Simulation summary

* C6H13HgNO2Se (#4): r2SCAN+rVV10 mean Bader charge (N) -1.16 e, mean Bader charge (H) 0.11 e, mean Bader charge (Hg) 0.69 e, mean Bader charge (C) 0.24 e, mean Bader charge (O) -1.27 e, mean Bader charge (Se) 0.14 e
* Sc6Ag5In intermetallic (#65): DFT (r2SCAN) colour CIELAB (L*) 69, colour CIELAB (a*) 3, colour CIELAB (b*) 0.00, colour CIELAB (C*) 3
* ordered Ba2AuAs0.5P0.5 (#10): r2SCAN+rVV10 shear modulus 15.3 GPa, Young's modulus 39.2 GPa, Poisson ratio 0.28, density 5.98 g/cm³, hydrostatic bulk modulus 28.9 GPa, universal anisotropy index 2.2
* cesium bismuth oxide CsBiO2 (#15): DFT (r2SCAN) bulk modulus 23 GPa
* radium lead selenide Ra2PbSe3 (#71): r2SCAN shifted to the HSE06 gap with spin–orbit coupling refractive index at 589 nm (along a) 3.11, refractive index at 589 nm (along b) 3.98, refractive index at 589 nm (along c) 2.93
* CoRhIr intermetallic (#156): DFT (r2SCAN) reflectance (450 nm) 70 %, reflectance (550 nm) 73 %, reflectance (633 nm) 78 %, reflectance (650 nm) 79 %
* RaInP (Pnma): r2SCAN+rVV10 plasma frequency 0.78 eV, rms Fermi velocity 4.87 ×10⁵ m/s, resistivity times mean free path 416 ×10⁻¹⁶ Ω m², lowest plasma frequency 0.48 eV, highest plasma frequency 1.14 eV, resistivity times mean free path along best axis 214 ×10⁻¹⁶ Ω m²
* PdAuSn4 intermetallic (#123): DFT (r2SCAN) plasma frequency 6.74 eV, rms Fermi velocity 10.2 ×10⁵ m/s, resistivity times mean free path 11.5 ×10⁻¹⁶ Ω m², lowest plasma frequency 6.67 eV, highest plasma frequency 6.87 eV, resistivity times mean free path along best axis 11.1 ×10⁻¹⁶ Ω m²
* Li4Ce3Sn4 intermetallic (#71): DFT (r2SCAN) states at Fermi level with spin-orbit coupling 0.33 per eV per atom
* Mg2In8Sn intermetallic (#123): DFT (r2SCAN) interband ε2 (3 eV) 5.4, interband ε2 (5 eV) 1.2
* cesium nickel platinum selenide Cs2Ni2PtSe4 (#69): r2SCAN+rVV10 field gradient Vzz (Cs) -4.82 ×10²¹ V/m², field gradient's asymmetry (Cs) 0.89, quadrupole coupling size (Cs) 0.400 MHz, highest NQR line (Cs) 0.078 MHz, field gradient Vzz (Ni) -13.0 ×10²¹ V/m², field gradient's asymmetry (Ni) 0.31
* lithium strontium tin selenide Li2SrSnSe4 (#121): r2SCAN+rVV10 electron mass (in the ab plane) 0.59 m_e, electron mass (along c) 0.52 m_e
* ZrNb2 intermetallic (#139): DFT (r2SCAN) interband ε2 (0.5 eV) 125, interband ε2 (0.75 eV) 68, interband ε2 (1 eV) 43, interband ε2 (1.25 eV) 26, interband ε2 (1.5 eV) 29, interband ε2 (2 eV) 20
* double perovskite CaFeO6Ti2: hybrid DFT (HSE06) calculated least direct gap 1.78 eV
* Lu4O4Se3 (Amm2): DFT (r2SCAN) energy above hull 27 meV/atom, cohesive energy 6.32 eV/atom, density 8.89 g/cm³
* Mg3HfRh4 (P4/mmm): DFT (r2SCAN) states at the Fermi level per eV per atom of its element (Hf 5d) 0.35, states at the Fermi level per eV per atom of its element (Rh 4d) 0.38
* gadolinium rhodium chloride Gd6RhCl10 (#2): r2SCAN+rVV10 hole mass (at 3° from b) 1.4 m_e, hole mass (at 7° from a) 2.8 m_e, hole mass (at 5° from the normal to the ab plane) 19 m_e
* potassium lead bismuth selenide KPbBiSe3 (#11): r2SCAN shifted to the HSE06 gap with spin–orbit coupling calculated onset above band gap 0.25 eV, onset of direct absorption at 10 per μm 1.61 eV, direct absorption at 589 nm 24 per μm, efficiency of an ideal solar cell 0.5 μm thick by direct absorption 23.5 %
* lithium vanadium oxide Li3V5O8 (#12): r2SCAN+U effective density of valence states at 300 K 4.3e+20 per cm³, distance to the next valence band of its spin 0.03 eV, distance to the valence top of the other spin 0.01 eV
* calcium yttrium protactinium oxide Ca2YPaO6 (#146): DFT (r2SCAN) hole mass (in the ab plane) 2.3 m_e, hole mass (along c) 2.6 m_e
* YCo2 (P6/mmm): DFT (r2SCAN) mean Bader charge (Y) 1.69 e, mean Bader charge (Co) -0.85 e
* AuZnAl intermetallic (#70): DFT (r2SCAN) interband ε2 (0.5 eV) 112, interband ε2 (0.75 eV) 51, interband ε2 (1 eV) 33, interband ε2 (1.25 eV) 23, interband ε2 (1.5 eV) 15, interband ε2 (2 eV) 5.5
* strontium actinium manganese oxide Sr3AcMn2O8 (#38): r2SCAN+U magnetic moment 0.5 μB/atom
* ordered Sc3Ga1.5Al0.5 (#11): DFT (r2SCAN) formation energy -0.5 eV/atom
* CsTmMo2O8 (P-3m1): DFT (r2SCAN) electron mass (in the ab plane) 1.2 m_e, electron mass (along c) 4.3 m_e
* lithium nickel nitride LiNiN (#26): DFT (r2SCAN) volume 13 Å³/atom
* scandium cobalt germanide Sc2Co2Ge (#71): DFT (r2SCAN) site moments (Sc) -0.30 μB, site moments (Co) 1.14 μB, site moments (Ge) 0.03 μB
* Ta3Nb6Rh intermetallic (#11): DFT (r2SCAN) field gradient Vzz (Rh) -3.93 ×10²¹ V/m², field gradient's asymmetry (Rh) 0.79
* BaSr3Co4O12 (P1): r2SCAN+U magnetic moment 0.0 μB/atom
* Mg4RhPt3 intermetallic (#139): DFT (r2SCAN) absorption of a small sphere in water (400 to 700 nm) 20 μm²/μm³, absorption of a small sphere in water (700 to 1350 nm) 4.0 μm²/μm³
* ClCs2I3Pb (#71): r2SCAN shifted to the HSE06 gap with spin–orbit coupling calculated onset above band gap 0.00 eV, onset of direct absorption at 10 per μm 2.77 eV, direct absorption at 589 nm 5.7 per μm, efficiency of an ideal solar cell 0.5 μm thick by direct absorption 27.8 %
* thorium ruthenium boride ThRu2B2 (#70): DFT (r2SCAN) colour CIELAB (L*) 76, colour CIELAB (a*) 3, colour CIELAB (b*) 2, colour CIELAB (C*) 4